Computed values

According to rSCAN, HfAl2Ba3O8 (Cm, #8) has a calculated direct band gap of 3.556 eV.
According to PBE, PbSiC2 (P3m1, #156) (under biaxial strain of -3% in the (0001) plane, other dimensions fixed) has a calculated direct band gap of 0.464 eV.
At the HSE06 level, AlYSc2O6 (P-6m2, #187) shows a calculated direct band gap of 5.071 eV.
Measurements on unstrained TiO2 (anatase, I41/amd) find a smallest direct gap of 3.5 eV. At the PBEsol0 level, TiO2-II (Pbcn) (-0.5% uniaxial strain along [001]) shows a calculated direct band gap of 5.018 eV.
According to HSE06@PBE, Ca2HfZrO6 (I4/m) (on the lattice of Sr2HfZrO6) has a calculated direct band gap of 5.811 eV.
At the GLLB-SC level, ordered Ga0.5Al0.5N (P3m1, #156) (+1% isotropic strain within the (0001) plane) shows a calculated direct band gap of 4.425 eV.
According to GW (G0W0 from PBE), Zn3SSe2 (P3m1, #156) (+1% [1-100] uniaxial strain, lateral dimensions fixed) has a calculated direct band gap of 2.325 eV.
At the HSE06@PBE level, ordered Mg0.4Cd0.4Hg0.2Se (P3m1, #156) shows a calculated direct band gap of 0.994 eV.
At the LDA level, ordered Hf0.2Zr0.8O2 (I4/m, #87) (under biaxial strain of +1.5% in the (100) plane, other dimensions fixed) shows a calculated direct band gap of 3.307 eV.
According to r²SCANh, ordered PbHf0.5Ti0.5O3 (P4mm, #99) (+1.6% isotropic strain within the (110) plane) has a calculated direct band gap of 3.921 eV.
According to PBE0, InScO3 (R3c, #161) has a calculated direct band gap of 4.918 eV.
At the HSE06@PBE level, IrTaS4 (Pmn21, #31) (+1.6% isotropic strain within the (001) plane) shows a calculated direct band gap of 1.198 eV.